Simulation summary

bare TiN(100), Mo(CO)6 adsorbed on a full inhibitor layer of bis(dimethylamino)dimethylsilane (bound by SiMe2(NMe2)2 → SiC4H12N* + C2H6N*; 1.1 per nm²), 1.78 nm² cell by r²SCAN+rVV10 (remark: not checked against measurements) -> molecular adsorption energy (negative if bound) -0.76 eV
a-SiO₂ slab with 4.1 surface OH per nm², reaction O-H* + Al(iBu)3 → O-Al(iBu)2* + isobutane (Al(iBu)3 = triisobutylaluminium) at a full inhibitor layer of (dimethylamino)trimethylsilane (bound by SiMe3(NMe2) + H* → SiC3H9* + C2H7N; 2.8 per nm²), 1.45 nm² periodic slab model by ωB97M-V//r²SCAN+rVV10 (remark: not checked against measurements; one patch of a glass that a learned potential made; the slab has a lower form) -> transition-state energy (relative to the separated reactants) 0.87 eV, activation barrier (from the adsorbed state) 1.70 eV, shift of the transition-state energy by the inhibitor (inhibited less uninhibited surface, each at its best site) 1.81 eV, reaction energy (from the separated reactants to the adsorbed products) -2.14 eV, reaction energy (from the separated reactants to the separated products) -1.68 eV
a-HfO₂ slab with 6.7 surface OH per nm², reaction O-H* + ZrCp(NMe2)3 → O-Zr(C5H5)(NMe2)2* + HNMe2 (ZrCp(NMe2)3 = (cyclopentadienyl)tris(dimethylamido)zirconium) at a full inhibitor layer of (dimethylamino)trimethylsilane (bound by SiMe3(NMe2) + H* → SiC3H9* + C2H7N; 2.5 per nm²), less one molecule per cell,, in-plane cell area 1.19 nm², pressure of the gas 10 Pa by transition-state theory on rev-vdW-DF2//r²SCAN+rVV10 (remark: not checked against measurements; a higher saddle may lie on the way; an unconfirmed saddle; one patch of a glass that a learned potential made; with estimated vibrations) -> Arrhenius activation energy of the reaction from the adsorbed state (250 °C) 0.80 eV, log10 of the rate constant of the reaction from the adsorbed state in s⁻¹ (250 °C) 1.4, log10 of the reverse rate constant in s⁻¹ (250 °C) 6.9, log10 of the reaction probability per collision (250 °C) -9.2
bare TiC(100) slab, reaction C4H9S* → C4H9* + S* at a full inhibitor layer of butanethiol (bound by BuSH → C4H9S* + H*; 2.5 per nm²), 1.21 nm² periodic slab model by transition-state theory on optB88-vdW//r²SCAN+rVV10 (remark: r2SCAN+rVV10 missed its lab check on layers' densities and losses; with estimated vibrations) -> log10 of the rate constant of the forward reaction in s⁻¹ (250 °C) 9.4
bare Cu(111) surface, reaction C8H18O3P* → C8H17* + HO3P* at a full inhibitor layer of octylphosphonic acid (bound by OctPO3H2 → PC8H18O3* + ½ H2; 5.4 per nm²), 1.48 nm² periodic slab model by rev-vdW-DF2//r²SCAN+rVV10 (remark: r2SCAN+rVV10 missed its lab check on layers' densities and losses; a higher saddle may lie on the way; a surface atom is also pulled from its site; an unconfirmed saddle; other bonds change too) -> activation barrier 2.57 eV
bare Mo(110) surface, reaction MoCl5 → MoCl4* + Cl* at a full inhibitor layer of FC6H4NH2 (bound by FC6H4NH2 → C6H5NF* + ½ H2; 2.6 per nm²), 1.54 nm² periodic slab model by r²SCAN+rVV10 (remark: not checked against measurements; other bonds change too; the inhibitors move aside, over an unknown barrier) -> reaction energy (from the separated reactants to the adsorbed products) -3.08 eV
bare W(110) surface, reaction Ru(EtCp)2 → C14H17Ru* + H* (by C-H scission; Ru(EtCp)2 = bis(ethylcyclopentadienyl)ruthenium) at a full inhibitor layer of butanethiol (bound by BuSH → C4H9S* + ½ H2; 6.1 per nm²), less one molecule per cell,, 1.48 nm² periodic slab model by r²SCAN+rVV10 (remark: not checked against measurements; an unconfirmed saddle; the reference layer relaxed to a lower form) -> transition-state energy (relative to the separated reactants) 1.01 eV, activation barrier (from the adsorbed state) 1.60 eV, shift of the transition-state energy by the inhibitor (inhibited less uninhibited surface, each at its best site) 5.03 eV
bare Ru(0001) surface, reaction C8H17S* → C8H17* + S* at a full inhibitor layer of 1-octanethiol (bound by OctSH → C8H17S* + ½ H2; 5.7 per nm²), 1.57 nm² periodic slab model by rev-vdW-DF2//r²SCAN+rVV10 (remark: r2SCAN+rVV10 missed its lab check on layers' densities and losses; the products may lie far above their lowest places) -> reaction energy (to the adsorbed products) 0.42 eV
distorted cubic TaN(100), bare, full inhibitor layer of (dimethylamino)trimethylsilane (bound by SiMe3(NMe2) → SiC5H14N* + ½ H2), surface cell area 1.54 nm², 1.9 molecules nm⁻² by r²SCAN+rVV10 (remark: its electronic state is in doubt) -> mean length of the C-Ta bonds to the surface 2.24 Å, mean length of the N-Ta bonds to the surface 2.42 Å, mean Bader charge of a molecule's largest adsorbed fragment -0.57 e, change in the cell's dipole moment from the uninhibited surface (positive if its positive end points outward) 0.69 e Å
2×1-reconstructed Ge(100) with both atoms of each dimer terminated by one H apiece, reaction Ge-H* + aniline → Ge-NHPh* + H2, 1.28 nm² periodic slab model by r²SCAN+rVV10 (remark: this method missed its lab check on barriers; a lower path may exist) -> activation barrier (from the adsorbed state) 2.04 eV, transition-state energy (relative to the separated reactants) 1.65 eV
β-Si3N4(0001) with 6.0 Cl and 6.0 NH per nm², reaction N-H* + RuCp2 → N-Ru(C5H5)* + CpH (RuCp2 = bis(cyclopentadienyl)ruthenium), 1.50 nm² cell, gas at 10 Pa by transition-state theory on ωB97M-V//r²SCAN+rVV10 (remark: r2SCAN+rVV10 missed its lab check on sticking probabilities; a higher saddle may lie on the way) -> log10 of the net rate per site in s⁻¹, ignoring competing reactions (150 °C) -55.3, log10 of the net rate per site in s⁻¹, ignoring competing reactions (250 °C) -44.6, log10 of the net rate per site in s⁻¹, ignoring competing reactions (350 °C) -37.4, log10 of the net rate per site in s⁻¹, ignoring competing reactions (450 °C) -32.1
amorphous TiO₂ with an OH density of 4.1 per nm², holding the product of O-H* + MoOCl₄ → O-MoOCl₃* + HCl, reaction MoOCl3* + H2 → MoHOCl2* + HCl, 1.46 nm² periodic slab model by r²SCAN+rVV10 (remark: one patch of a glass that a learned potential made) -> length of the new Mo-H bond in the product 1.68 Å